DFT results

Formula  Symmetry  Case  Functional  Remark  Result
nickel monosilicide  #62  ruthenium dopant on a silicon site  RPBE + defect scattering theory  not checked against measurements  direction-averaged residual resistivity per atomic percent in the dilute limit 27.5 μΩ cm per at.%
4H-SiC  P63mc  N migration by the vacancy mechanism, path: the lowest for long-range travel within one plane, on C's site, paired with a vacancy of C, charge +2  r²SCAN  a rival form or path lies close; the pair may not be bound; the supercell may bias an open shell's anisotropy; not checked against measurements  slope of migration energy vs. tensile biaxial strain in the (001) plane -66 meV/%; lowest (signed) strain coefficient of the migration energy among orientations, under uniaxial tension along [100] -50 meV/%; max. dE_m/dε over orientations (uniaxial stress ∥ [100], tensile ε > 0) 12 meV/%
NH₂/NH-terminated β-Si₃N₄(0001) with 6.0 NH₂ nm⁻² and 6.0 NH nm⁻²  -  Hf atom (in H4HfN2; bonded to 2 N, and to 4 N of the surface) of the adsorbed product of the step N-H* + N-Hf(NH2)3* → (N)2Hf(NH2)2* + NH3 (earlier: HfCl4 binds at N-H and loses Cl as HCl, then NH3 replaces the grafted group's Cl with NH2, releasing HCl (three times)), areal coverage of 0.67 per square nanometer  r²SCAN on r²SCAN+rVV10 geometries  the product may have lower forms  Q_Bader of Hf (ground state) 2.47 e; Q_Bader of Hf (final state, incl. core-hole charge) 2.51 e; Bader electrons gained by the adsorbate upon core-hole creation (overestimates the charge transfer) 0.61
amorphous oxide of In and Zn in the atomic ratio 1:1  -  In atom (bonded to 6 O; 3.93 Å from the defect) at an O vacancy holding one H (charge +1; as H on metal; the missing O was bonded to 3 In and 1 Zn; nearest metals Zn at 2.0 Å, In at 2.2 Å, In at 2.2 Å, In at 2.7 Å and Zn at 3.3 Å)  r²SCAN  not checked against measurements; a learned potential made the glass; without the cell's charged background, about 0.2 eV higher per unit of positive charge; with the core hole its sign may differ  In 1s BE shift (initial state only) vs. mean In BE of the defect-free film -0.06 eV; ΔEB(In 1s, initial state) with respect to the same site in the defect-free cell 0.08 eV
hydroxylated (101) face of α-cristobalite (SiO₂) bearing 4.9 Q³ silanols per nm²  -  etch step (*O)GeF3 + HF(g) → *OH + GeF4(g) (HF breaking the last Ge-O back bond; once the site has reacted with 2 HF; Ge in place of the reacting Si atom; the site also has a dative bond to *OH), supercell cross-section 1.63 nm²  r²SCAN+rVV10  the reference surface relaxed to a lower form; the saddle covers only part of the step  ZPE correction to the activation energy from the adsorbed state -0.07 eV; ZPE correction to the transition-state energy relative to the separated reactants 0.02 eV
clean Cu(111)  -  reaction Hf(NMe2)4 → C8H23HfN4* + H* (by C-H scission; Hf(NMe2)4 = tetrakis(dimethylamido)hafnium) at a full inhibitor layer of butylamine (bound by BuNH2 → C4H10N* + ½ H2; 6.1 per nm²), less one molecule per cell,, simulation cell cross-section 1.48 nm²  rev-vdW-DF2//r²SCAN+rVV10  not checked against measurements; a product has no bond to the surface, and might desorb  energy change of reaction from isolated reactants to adsorbed products 0.89 eV
CoCl₂(101̄4) surface with one added formula unit of CoCl₂  -  reaction Co* + 2 Cl* + pyridine(g) → CoCl2(py)(g) (py = pyridine) at the added Co atom (originally bonded to 4 Cl), 1.49 nm^2 surface supercell  RPBE//r²SCAN+rVV10  not checked against measurements; its electronic state is in doubt  overall reaction energy per removed atom -0.64 eV
the reaction SiFCH3* → SiCH3* + F* on Si-terminated Mo3Si(110)  -  -  harmonic transition-state theory on rev-vdW-DF2  this method missed its lab check on barriers  base-10 logarithm of the forward reaction rate constant in s⁻¹ at 200 °C 7.5; base-10 logarithm of the forward reaction rate constant in s⁻¹ at 300 °C 8.4; base-10 logarithm of the forward reaction rate constant in s⁻¹ at 400 °C 9.0; 300 °C reverse rate constant per site at unit coverages, log10(k/s⁻¹) 7.4
O at an interstitial site in amorphous In-Ga-Zn oxide (In:Ga:Zn = 1:4:1 at. ratio)  -  at a site where it rests at charge 0 as a peroxide ion, with O bonded to In at 2.17 Å, In at 2.23 Å, and O bonded to Ga at 1.93 Å, Ga at 2.02 Å  DD-PBE0  a learned potential made the glass; not checked against measurements, and a related check on crystals missed; one site in one model  (0/2−) thermodynamic transition level below the conduction band edge 1.60 eV; (0/2−) thermodynamic transition level above the valence band edge 2.41 eV
zincblende Al₀.₈₃Sc₀.₁₇N with 4.17% Gd cation substitution  -  zero stress, one Al₃₈Sc₈Gd₂N₄₈ special quasirandom structure (SQS)  r²SCAN+rVV10  not checked against measurements  energy above the wurtzite phase 81.3 meV per formula unit
dissociative attachment process e + MoOCl₃ → O⁻ + MoCl₃ in the gas phase  -  -  B2GP-PLYP-D3(BJ)//ωB97X-D3(BJ)  not checked against measurements  thermochemical reaction threshold ΔE(0 K) 4.97 eV
an isolated pair of neutral Te and Cs atoms  -  lowest electronic state found, classical scattering by the repulsive part of the potential, by centre-of-mass energy  scalar-relativistic r²SCAN  not checked against measurements  transport cross section at 100 eV 6.50 Å²; transport cross section at 300 eV 3.99 Å²; transport cross section at 1000 eV 2.18 Å²; transport cross section at 3000 eV 1.15 Å²